Computed values

Within rev-vdW-DF2//r2SCAN+rVV10, the reaction N-H* + MoCl5 → N-MoCl4* + HCl at a full inhibitor layer of pinacolborane (bound by HBpin + H* → BC6H12O2* + H2; 1.7 per nm²) on NH2/NH-terminated amorphous Si3N4 (4.3 NH2/nm², 4.3 NH/nm²) (1.16 nm² cell) (remark: not checked against measurements; its edge-sharing tetrahedra may be unusually reactive; one patch of a glass that a learned potential made; the slab has a lower form) is found to have a transition-state energy (relative to the separated reactants) of 0.25 eV, an activation barrier (from the adsorbed state) of 1.03 eV and a shift of the transition-state energy by the inhibitor (inhibited less uninhibited surface, each at its best site) of 1.09 eV.
The reaction [C4H9S]* + HfCl4 → Cl* + [C4H9S]HfCl3 at a full inhibitor layer of butanethiol (bound by BuSH → C4H9S* + ½ H2; 6.1 per nm²), less one molecule per cell, on bare Cu(111) surface (1.48 nm² cell) was studied in rev-vdW-DF2//r2SCAN+rVV10 (remark: not checked against measurements; from a constrained structure, not a true saddle; the products lie above the transition state; the top may be a constrained point on the way into the layer), where its transition-state energy (relative to the separated reactants) equals 0.61 eV.
Within r2SCAN+rVV10, the reaction AlMe2(OiPr) → AlC4H10O* + CH3* (AlMe2(OiPr) = isopropoxodimethylaluminium) at a full inhibitor layer of (dimethylamino)trimethylsilane (bound by SiMe3(NMe2) → SiC5H14N* + ½ H2; 2.0 per nm²), less one molecule per cell, on bare W(110) surface (1.48 nm² cell) (remark: not checked against measurements; from a constrained structure, not a true saddle) is found to have a transition-state energy (relative to the separated reactants) of -2.90 eV and a shift of the transition-state energy by the inhibitor (inhibited less uninhibited surface, each at its best site) of 0.08 eV.
Within ωB97M-V//r2SCAN+rVV10 with a CCSD(T) cluster correction, the reaction SiMe3(NMe2) → SiMe3* + NMe2* (opening one of the surface's Si-O bonds; SiMe3(NMe2) = (dimethylamino)trimethylsilane) on a-SiO2 in the dried state (surface concentration of free OH: 1.4/nm²) with Si sites that are strained and exposed (1.45 nm² cell) (remark: r2SCAN+rVV10 missed its lab check on barriers; a lower path may exist; an unconfirmed saddle; one patch of a glass that a learned potential made; the slab has a lower form) is found to have a transition-state energy (relative to the separated reactants) of -0.98 eV.
Within ωB97M-V//r2SCAN+rVV10, the reaction O-H* + Hf(NMe2)4 → O-Hf(NMe2)3* + HNMe2 (Hf(NMe2)4 = tetrakis(dimethylamido)hafnium) at a full inhibitor layer of (dimethylamino)trimethylsilane (bound by SiMe3(NMe2) + H* → SiC3H9* + C2H7N; 2.5 per nm²) on amorphous HfO2 film surface with an areal OH density of 6.7/nm² (1.19 nm² cell) (remark: not checked against measurements; one patch of a glass that a learned potential made; the top may be a constrained point on the way into the layer) is found to have a transition-state energy (relative to the separated reactants) of 0.65 eV, an activation barrier (from the adsorbed state) of 1.75 eV and a shift of the transition-state energy by the inhibitor (inhibited less uninhibited surface, each at its best site) of 2.78 eV.
Within rev-vdW-DF2//r2SCAN+rVV10, the reaction [C5H7O2]* + Mo(cht)(CO)3 → [C5H7O2]Mo(cht)(CO)2* + CO (Mo(cht)(CO)3 = tricarbonyl(cycloheptatriene)molybdenum) at a full inhibitor layer of acetylacetone (enol) (bound by Hacac + OH* → C5H7O2* + H2O; 3.6 per nm²), less one molecule per cell, on amorphous Al2O3 film surface with an areal OH density of 7.2/nm² (1.11 nm² cell) (remark: not checked against measurements; a lower path may exist; one patch of a glass that a learned potential made; the slab has a lower form; the top may be a constrained point on the way into the layer) is found to have a transition-state energy (relative to the separated reactants) of 2.19 eV.
Within r2SCAN+rVV10, the reaction MoOF4 → MoOF3* + F* at a full inhibitor layer of bis(dimethylamino)dimethylsilane (bound by SiMe2(NMe2)2 → SiC6H17N2* + ½ H2; 2.0 per nm²) on bare Mo(110) surface (1.54 nm² cell) (remark: not checked against measurements; the inhibitors move aside, over an unknown barrier) is found to have a transition-state energy (relative to the separated reactants) of -3.69 eV, an activation barrier (from the adsorbed state) of 0.32 eV and a reaction energy (from the separated reactants to the adsorbed products) of -4.15 eV.
Within r2SCAN+rVV10, the reaction Si-C + H2O → Si-OH + H-C of one molecule with one Si-C bond in hydrogenated amorphous silicon carbonitride (SiCN:H) with 39% H (modelled as Si36N22C28H54) (mean over 3 typical bonds) (remark: barely checked against measurements; the glass is a bond-switching model; probably about 0.2 eV too low, to judge by coupled cluster on molecules) is found to have a transition-state energy (relative to the free gas and the empty glass) of 2.27 eV and an activation barrier (from the molecule's lowest state beside the bond) of 2.65 eV.
Within rev-vdW-DF2//r2SCAN+rVV10, the reaction Ru(tmm)(CO)3 → Ru(tmm)(CO)2* + CO* (Ru(tmm)(CO)3 = tricarbonyl(trimethylenemethane)ruthenium) at a full inhibitor layer of CF3COOH (bound by CF3COOH → C2O2F3* + ½ H2; 5.6 per nm²) on bare TiN(100) (1.78 nm² cell) (remark: not checked against measurements; from a constrained structure, not a true saddle) is found to have a transition-state energy (relative to the separated reactants) of 5.95 eV and a shift of the transition-state energy by the inhibitor (inhibited less uninhibited surface, each at its best site) of 6.25 eV.
Within optB88-vdW//r2SCAN+rVV10, the reaction Hf(NMe2)4 → C8H23HfN4* + H* (by C-H scission; Hf(NMe2)4 = tetrakis(dimethylamido)hafnium) at a full inhibitor layer of trimethoxy(propyl)silane (bound by Si(nPr)(OMe)3 → SiC6H15O3* + ½ H2; 1.9 per nm²), less one molecule per cell, on bare Ru(0001) surface (1.57 nm² cell) (remark: not checked against measurements; an unconfirmed saddle) is found to have a transition-state energy (relative to the separated reactants) of -1.29 eV, an activation barrier (from the adsorbed state) of 0.33 eV and a shift of the transition-state energy by the inhibitor (inhibited less uninhibited surface, each at its best site) of 1.43 eV.
The reaction [C6H6N]H* + Hf(NMe2)4 → [C6H6N]Hf(NMe2)3* + HNMe2 (Hf(NMe2)4 = tetrakis(dimethylamido)hafnium) at a full inhibitor layer of aniline (bound by aniline → aniline*; 1.8 per nm²) on bare Pt(111) surface (1.67 nm² cell) was studied in r2SCAN+rVV10 (remark: not checked against measurements), where its transition-state energy (relative to the separated reactants) equals -0.57 eV, its activation barrier (from the adsorbed state) equals 0.69 eV, its reaction energy (from the separated reactants to the adsorbed products) equals -1.57 eV and its reaction energy (from the separated reactants to the separated products) equals -0.52 eV.
The reaction MoOCl4 → MoOCl3* + Cl* (with one of the surface's O pulled off it and onto the Mo) on amorphous Ta2O5 film surface with an areal OH density of 4.7/nm² (1.27 nm² cell) was studied in HSE06-D3(BJ)//r2SCAN+rVV10 (remark: r2SCAN+rVV10 missed its lab check on barriers; a lower path may exist; one patch of a glass that a learned potential made; the slab has a lower form), where its transition-state energy (relative to the separated reactants) equals -1.53 eV.